First-principles data

formula & symmetry & method & result & experimental value \\
\hline
TiSiO4 & I-4m2 & r2SCAN & volumetric mass density 3.869 g cm⁻³; mean NN distance 1.794 Å; length of lattice vector a 3.597 Å; cell length c 9.283 Å; average Si-site bond length (6 nearest neighbors) 1.796 Å & - \\
BaSrZn2SiGe & P3m1 & r2SCAN & volumetric mass density 4.924 g cm⁻³; mean NN distance 2.813 Å; length of lattice vector a 4.344 Å; cell length c 9.421 Å; average Ge-site bond length (3 nearest neighbors) 2.508 Å & - \\
CuIn4Sb & C2/m & PBEsol & volumetric mass density 7.476 g cm⁻³; mean NN distance 2.813 Å; length of lattice vector a 6.073 Å; cell length c 4.445 Å; β (conventional cell) 115.8 deg; average Cu-site bond length (12 nearest neighbors) 3.244 Å & - \\
TaZr2Te6 & P-3m1 & r²SCAN+D3(BJ) & volumetric mass density 7.088 g cm⁻³; mean NN distance 2.863 Å; length of lattice vector a 3.883 Å; cell length c 20.25 Å; average Te-site bond length (3 nearest neighbors) 2.864 Å & - \\
Au3NbS3Te & R3m & HSE06 & volumetric mass density 6.916 g cm⁻³; mean NN distance 2.434 Å; length of lattice vector a 8.703 Å; cell length c 9.965 Å; average distance between S and its 4 nearest neighbours 2.474 Å & - \\
Na2ClI & I-42d & r2SCAN & volumetric mass density 2.396 g cm⁻³; mean NN distance 2.781 Å; length of lattice vector a 6.731 Å; cell length c 12.75 Å; average distance between Na and its 2 nearest neighbours 2.685 Å & - \\
Ba3CaBiTe2Br & Immm & HSE06 & volumetric mass density 5.049 g cm⁻³; mean NN distance 3.342 Å; length of lattice vector a 6.832 Å; cell length b 6.993 Å; cell length c 13.72 Å; average distance between Ba and its 6 nearest neighbours 3.469 Å & - \\
hafnium monosilicide & Fm-3m & r2SCAN & volumetric mass density 9.002 g cm⁻³; mean NN distance 2.671 Å; length of lattice vector a 5.342 Å; average Si-site bond length (6 nearest neighbors) 2.671 Å & HfSi (FeB type, Pnma): density = 10.27 g/cm³ \\
BeCd3SeTe3 & R3m & r2SCAN & volumetric mass density 5.464 g cm⁻³; mean NN distance 2.650 Å; length of lattice vector a 4.403 Å; cell length c 43.87 Å; average Be-site bond length (4 nearest neighbors) 2.553 Å & - \\
Ba4Te3O & Pm-3m & r2SCAN & volumetric mass density 4.934 g cm⁻³; mean NN distance 3.417 Å; length of lattice vector a 6.834 Å; average distance between O and its 6 nearest neighbours 3.417 Å; average distance between Te and its 6 nearest neighbours 3.417 Å & - \\
Mg6S5Se & P-3m1 & r2SCAN & volumetric mass density 2.949 g cm⁻³; mean NN distance 2.619 Å; length of lattice vector a 3.711 Å; cell length c 18.18 Å; average Mg-site bond length (6 nearest neighbors) 2.625 Å & - \\
MoNb5N6 & P-6m2 & r2SCAN & volumetric mass density 8.452 g cm⁻³; mean NN distance 2.195 Å; length of lattice vector a 2.959 Å; cell length c 16.71 Å; average Mo-site bond length (6 nearest neighbors) 2.170 Å & - \\